First-principles data

With ωB97X-D3(BJ), we obtain for gaseous MnH(CO)5⁻ (doublet, anion of: pentacarbonylhydridomanganese) a widest angle at manganese between Mn–C and Mn–H bonds of 175 degrees.